Computed values

Crystal, Space group, System, Method, Remark, Result
HfNb₂, "Cmmm, no. 65", -, DFT-LDA, -, density of states within about 0.2 eV of the Fermi energy 1.384 states/eV per atom
BeHgCdSe3, Imm2, -, SevenNet-0 (machine-learned potential), -, formation energy -0.47 eV/atom
ordered NaHgTe₀.₅Se₀.₅, "C2/m, no. 12", -, PET-MAD-S 1.6 (machine-learned potential), -, average volume per atom 31.5 Å³ per atom
Au2SiS3, Cmc21, -, DFT (PBEsol), -, wavenumber of the lowest-lying optical phonon at the Brillouin zone centre (negative if imaginary) 31.87 cm-1; direction-averaged optical dielectric constant 6.810; n_∞ (orientational average) 2.610
NbIn₂, "P4/mmm, no. 123", -, HSEsol, -, density of states within about 0.2 eV of the Fermi energy 0.267 states/eV per atom; Fermi velocity averaged over the Fermi surface 7.722 10⁵ m/s; VRH shear modulus G 34.19 GPa; VRH Young's modulus 93.08 GPa; stiffness matrix element C11 227.2 GPa; stiffness matrix element C12 37.62 GPa
ScCu4ZnAl2, P4/mmm, -, hybrid DFT (HSE06), without LO-TO splitting, top zone-centre optical mode 298 cm-1
PdNi₂Ga, "P4/mmm, no. 123", -, HSE03, doubtful: it relaxed to a cell whose proportions differ from the given one's by over 8%; without LO-TO splitting, top zone-centre optical mode 241 cm-1
In₄NAs₃, "Amm2, no. 38", -0.75% (001) biaxial strain, DFT (PBEsol), -, density of states within about 0.2 eV of the Fermi energy 0.169 states/eV per atom; strain-induced change in total energy 0.578 meV per atom; direction-averaged in-plane stress σ_ip (positive for tension) -0.494 GPa